{"compound": "wurtzite GaN", "system": "Al(Ga)–Mn(Ga) complex, charge 0, spin 2, about Cs symmetry, nucleus: Ga with 4 N at 1.95 Å, 3.18 Å from the atom with the most spin, mean of 2 alike", "method": "HSE06", "remark": "the isotropic part lacks core polarization", "smallest-magnitude principal value of the ⁶⁹Ga hyperfine tensor [MHz]": 13.5, "gallium-69 hyperfine parameter along the principal axis of second-strongest coupling [MHz]": 14.3, "⁶⁹Ga principal hyperfine coupling constant (largest in magnitude) [MHz]": 16.4}
{"compound": "zinc blende AsGa", "space_group": "F-43m", "system": "Si(As)–Zn(Ga) complex, charge -1, spin 1/2, about C3v symmetry, nucleus: Ga with 1 Si at 2.38 Å and 3 As at 2.46 to 2.49 Å, 2.38 Å from the atom with the most spin, mean of 3 alike", "method": "HSE06", "remark": "the isotropic part lacks core polarization", "smallest-magnitude principal value of the ⁶⁹Ga hyperfine tensor [MHz]": -7.62, "gallium-69 hyperfine parameter along the principal axis of second-strongest coupling [MHz]": -18.1, "⁶⁹Ga principal hyperfine coupling constant (largest in magnitude) [MHz]": -21.6}
{"compound": "beta-Ga2O3", "space_group": "C2/m", "system": "point defect Os(Ga), charge +2, spin 3/2, on the Ga site with 6 O at a mean 2.00 Å, about Cs symmetry, nucleus: Ga with 4 O at 1.81 to 1.93 Å, 3.47 Å from the atom with the most spin, mean of 2 alike", "method": "HSE06", "remark": "the isotropic part lacks core polarization", "smallest-magnitude principal value of the ⁶⁹Ga hyperfine tensor [MHz]": 6.34, "gallium-69 hyperfine parameter along the principal axis of second-strongest coupling [MHz]": 6.38, "⁶⁹Ga principal hyperfine coupling constant (largest in magnitude) [MHz]": 9.21}
{"compound": "zinc-blende GaP", "space_group": "F-43m", "system": "N on P's site next to Si on Ga's site, charge 0, spin 1/2, about Cs symmetry, nucleus: Ga with 4 P at 2.35 to 2.42 Å, 4.08 Å from the atom with the most spin", "method": "HSE06", "remark": "probably depends on the cell's size; rough, as it's sensitive to the k-mesh; the isotropic part lacks core polarization", "smallest-magnitude principal value of the ⁶⁹Ga hyperfine tensor [MHz]": 79.0, "gallium-69 hyperfine parameter along the principal axis of second-strongest coupling [MHz]": 80.1, "⁶⁹Ga principal hyperfine coupling constant (largest in magnitude) [MHz]": 87.9}